{"formula": "GeSi4Sn", "sg": "Imm2", "xc": "GLLB-SC", "CBM effective mass [m_e]": 0.29}
{"formula": "2H-Te2W", "xc": "DFT-PBE", "CBM effective mass [m_e]": 0.42}
{"formula": "InTe", "sg": "P-6m2", "case": "2D form, 2-layer-thick film", "xc": "PBE+D3(BJ)", "remark": "doubtful", "CBM effective mass [m_e]": 0.12}
{"formula": "Hf2O6Sn", "case": "2D form", "xc": "DFT-PBEsol", "CBM effective mass [m_e]": 0.54}
{"formula": "Hf4O12SnZr", "sg": "I222", "xc": "mBJ", "CBM effective mass [m_e]": 2.80}
{"formula": "ordered Na2Si0.5Ge0.5S2O", "sg": "Cm", "xc": "DFT-r2SCAN", "CBM effective mass [m_e]": 0.46}
{"formula": "ordered Cs0.5K0.5MgF3", "sg": "Fm-3m", "xc": "DFT-PBEsol", "CBM effective mass [m_e]": 0.47}
{"formula": "ordered GeS0.5Se0.25Te0.25", "sg": "Pm", "case": "2D form, 1L", "xc": "DFT (LDA)", "CBM effective mass [m_e]": 0.21}
{"formula": "ordered AlP0.75As0.25", "sg": "Amm2", "xc": "DFT-PBEsol", "CBM effective mass [m_e]": 0.30}
{"formula": "ordered WS0.5Se1.5", "sg": "Pmc21", "xc": "PBE+D3(BJ)", "remark": "doubtful", "CBM effective mass [m_e]": 0.64}
{"formula": "LuScGe2O7", "sg": "C2", "xc": "DFT-PBEsol", "CBM effective mass [m_e]": 0.45}
{"formula": "CGeO8SiSn", "sg": "Imm2", "xc": "PW91", "CBM effective mass [m_e]": 0.37}
{"formula": "Mg3ZnCd2S3Se3", "sg": "Cm", "xc": "DFT-PBEsol", "CBM effective mass [m_e]": 0.16}
{"formula": "CaCd2Mg2O6Zn", "sg": "Cm", "xc": "DFT-PBEsol", "CBM effective mass [m_e]": 0.25}
{"formula": "ordered Sc0.4In0.2Al0.4N", "sg": "Cm", "xc": "vdW-DF-cx", "CBM effective mass [m_e]": 0.54}
{"formula": "ordered W0.5Mo0.5Se2", "sg": "Pmma", "xc": "rev-vdW-DF2", "remark": "doubtful", "CBM effective mass [m_e]": 0.67}